At the PBE0-D3(BJ) on r2SCAN+rVV10 geometries level, the reaction Si-O + HBr → Si-Br + H-O of one molecule with one Si-O bond in a-HfSiO4 (minimum encountered when sampling such bonds) (remark: the same calculation in r2SCAN+rVV10 missed its lab check on reaction energies; a learned potential made the glass; the search is unsure in glasses with a metal; the attacked bond doesn't fully break) shows a reaction energy (from the free gas and the empty glass, negative if favourable) of -0.59 eV.
At the r2SCAN ΔSCF on r2SCAN+rVV10 geometries level, a C atom (bonded to H, N and 2 C; one of 4 alike) of intact adsorbed bis(N,N'-diisopropylacetamidinato)magnesium on SiO2(101) (α-cristobalite, single SiOH: 4.9 nm⁻²) (θ = 0.61 nm⁻²) (remark: not checked against measurements; at best metastable, as a reacted form is lower) shows a core-level C 1s binding-energy shift (relative to C bonded to H, N and 2 C in gaseous Mg(iPr-amd)2) of 0.06 eV, an initial-state part of the C 1s shift (relative to C bonded to H, N and 2 C in gaseous Mg(iPr-amd)2) of 0.61 eV and a final-state (screening) part of the C 1s shift (relative to C bonded to H, N and 2 C in gaseous Mg(iPr-amd)2) of -0.55 eV.
At the rev-vdW-DF2 level, the band of the Ru-O stretch of O bonded to Mo and Ru (mixed with the Mo-Cl stretch of Cl bonded to Mo; the higher in wavenumber of 2 such; one mode per cell) at the reacting site before the step MoO2Cl* → MoO2* + Cl* (earlier: MoO2Cl2 dissociates at its bond to Cl) on bare Ru(0001) (1.0 nm² cell) (remark: such values missed their lab check in r2SCAN+rVV10) shows a harmonic wavenumber of 418 cm-1.
At the harmonic transition-state theory on rev-vdW-DF2 level, the reaction SiCl4* → SiCl3* + Cl* on Si-terminated PtSi(011) (axes b < a < c) precovered with 5.1 Cl per nm² (in-plane cell area 1.58 nm²) (remark: this method missed its lab check on clean surfaces' barriers; the barrier may be too high, as the path starts above the reactants' lowest state; the layer rearranges into a higher form than its reference, and a lower one may exist) shows a log10 of the forward rate constant in s⁻¹ (200 °C) of -8.2, a log10 of the forward rate constant in s⁻¹ (300 °C) of -4.7, a log10 of the forward rate constant in s⁻¹ (400 °C) of -2.2 and a log10 of the reaction probability per collision from the gas (300 °C, if the layer doesn't block it) of -18.5.
According to B3LYP-D4/C-PCM with 12 explicit outer waters, [Zn(NO3)3(H2O)3]− in water (octahedral, singlet, ligand bound by 3 O; ligand, in any protonation state: nitrate) has a mean bond length from Zn to the ligand's O of 2.194 Å, a mean bond length from Zn to water of 2.074 Å, a number of hydrogen bonds donated to the outer waters of 3 and a number of hydrogen bonds accepted from the outer waters of 10.
At the r2SCAN meta-GGA level, a Ti_Al center in wurtzite AlN (spin-polarized, total moment 0 μB at charge state +1 and 1 μB at charge state 0) (remark: this method missed its lab check) shows a transition level above valence band (+1/0) of 3.24 eV and a transition level below conduction band (+1/0) of 1.67 eV.
At the DFT (PBEsol) level, HfN [Fm-3m] (under [110] uniaxial tensile stress) shows a true tensile stress (at 1% tensile strain) of 3.72 GPa, a true tensile stress (at 2.5% tensile strain) of 8.92 GPa, a true tensile stress (at 5% tensile strain) of 16.8 GPa, a true tensile stress (at 7.5% tensile strain) of 24.1 GPa, a true tensile stress (at 10% tensile strain) of 30.3 GPa and a true tensile stress (at 12.5% tensile strain) of 35.7 GPa.
At the r2SCAN-D4//ωB97X-D3(BJ) level, the product complex for the gas-phase ligand-exchange reaction InF3 + SiH2Cl2 → InHF2 + SiHCl2F (in the singlet electronic state) (remark: not checked against measurements) shows an enthalpy at 298 K relative to the separated reactants of -172.7 kJ/mol.